Calculated properties

Task: estimate the transition-state theory on ωB97M-V//r²SCAN+rVV10 result for the reaction O-H* + InCp → O-In* + CpH (InCp = (cyclopentadienyl)indium) at a full inhibitor layer of aniline (bound by aniline + OH* → C6H6N* + H2O; 4.5 per nm²), less one molecule per cell, on amorphous Al2O3 surface bearing 7.2 OH groups per nm² (supercell area 1.11 nm², p_gas = 10 Pa) (remark: not checked against measurements; one patch of a glass that a learned potential made; the slab has a lower form; with estimated vibrations).
Answer: log10 of the net rate per site in s⁻¹, ignoring competing reactions (150 °C) -5.1, log10 of the net rate per site in s⁻¹, ignoring competing reactions (250 °C) -4.1 and log10 of the net rate per site in s⁻¹, ignoring competing reactions (350 °C) -3.4

Task: estimate the transition-state theory on ωB97M-V//r²SCAN+rVV10 result for the reaction [CH3S]* + HfCl4 → Cl* + [CH3S]HfCl3 at a full inhibitor layer of methanethiol (bound by MeSH + OH* → CH3S* + H2O; 3.3 per nm²) on amorphous HfO2 with 6.7 OH per nm² (1.19 nm² cell, gas at 10 Pa) (remark: not checked against measurements; from a constrained structure, not a true saddle; in the adsorbed product the ligand only bridges to the surface; one patch of a glass that a learned potential made; the constraint may raise the top; the products lie above the transition state; with estimated vibrations).
Answer: log10 of the net rate per site in s⁻¹, ignoring competing reactions (150 °C) -1.7, log10 of the net rate per site in s⁻¹, ignoring competing reactions (250 °C) 1.7 and log10 of the net rate per site in s⁻¹, ignoring competing reactions (350 °C) 3.2